Calculated properties

[r²SCAN + T-matrix and Boltzmann transport] zinc-blende AlP (F-43m), interstitial F, charge -1, no free-carrier scattering, 1e20 defects/cm³ (remark: this method missed its lab check on dopants that give free carriers; the defect's scattering is probably a little low; rough, as an atom is too loosely held to be harmonic): reduction of the lattice thermal conductivity at 300 K = 57 %, added thermal resistivity at 300 K = 12 m K/kW
[PBEsol (partly with r²SCAN force constants) + T-matrix and Boltzmann transport] cubic InAs (F-43m), manganese-for-indium substitution, defect charge -1, spin moment 5 μ_B, concentration 1·10²⁰ cm⁻³, neglecting scattering by free electrons and holes (remark: the same calculation in r2SCAN missed its lab check on dopants that give free carriers; the defect's scattering is probably a little low; leaves out scattering by the defect's spin or reorientation; the change in the bonds probably reaches beyond the atoms calculated; the host's gap nearly or wholly closes in this functional): reduction of the lattice thermal conductivity at 300 K = 28 %, added thermal resistivity at 300 K = 18 m K/kW
[PBEsol (partly with r²SCAN force constants) + T-matrix and Boltzmann transport] w-AlN, zirconium-for-aluminum substitution, charge state -1, 2 unpaired electrons, free-carrier scattering neglected, defect concentration 1 × 10²⁰ cm⁻³, directionally averaged (remark: the same calculation in r2SCAN missed its lab check on dopants that give free carriers; the defect's scattering is probably a little low; leaves out scattering by the defect's spin or reorientation; from a small supercell, whose images affect the defect strongly): reduction of the lattice thermal conductivity at 300 K = 67 %, added thermal resistivity at 300 K = 6.4 m K/kW
[r²SCAN + T-matrix and Boltzmann transport] zinc-blende GaSb (F-43m), nitrogen-for-antimony substitution, 1 × 10²⁰ neutral defects per cubic centimeter (remark: this method missed its lab check): reduction of the lattice thermal conductivity at 300 K = 37 %, added thermal resistivity at 300 K = 16 m K/kW
[r²SCAN + T-matrix and Boltzmann transport] monoclinic HfO2 (P21/c), interstitial P, charge +3, no free-carrier scattering, 1e20 defects/cm³, averaged over directions (remark: this method missed its lab check on dopants that give free carriers; the defect's scattering is probably a little low; the host's anharmonic force constants fit less well than usual): reduction of the lattice thermal conductivity at 300 K = 25 %, added thermal resistivity at 300 K = 26 m K/kW
[HSE06 (partly with r²SCAN force constants) + T-matrix and Boltzmann transport] corundum (Al2O3), platinum-for-aluminum substitution, charge state -3, off-center Pt, free-carrier scattering neglected, defect concentration 1×10²⁰ cm⁻³, directionally averaged (remark: the same calculation in r2SCAN missed its lab check on dopants that give free carriers; the defect's scattering is probably a little low; may not be converged in the phonon mesh): reduction of the lattice thermal conductivity at 300 K = 48 %, added thermal resistivity at 300 K = 25 m K/kW
[PBEsol (partly with r²SCAN force constants) + T-matrix and Boltzmann transport] wurtzite InN, nitrogen vacancies, q = +1, defect density 1×10²⁰ cm⁻³, without phonon-carrier scattering, orientational average (remark: the same calculation in r2SCAN missed its lab check on dopants that give free carriers; the defect's scattering is probably a little low; the host's gap nearly or wholly closes in this functional; a lower structure may have been missed; this charge state may not be the stable one): reduction of the lattice thermal conductivity at 300 K = 66 %, added thermal resistivity at 300 K = 17 m K/kW
[PBEsol (partly with r²SCAN force constants) + T-matrix and Boltzmann transport] ZnInGaO4 (R3m), lead-for-zinc substitution, orientationally averaged, ordered configuration, 1×10²⁰ cm⁻³ defects in the +2 charge state, without scattering by free carriers (remark: the same calculation in r2SCAN missed its lab check on dopants that give free carriers; the defect's scattering is probably a little low; the real, disordered material conducts heat much less well; probably a little high, from the phonon mesh): reduction of the lattice thermal conductivity at 300 K = 31 %, added thermal resistivity at 300 K = 19 m K/kW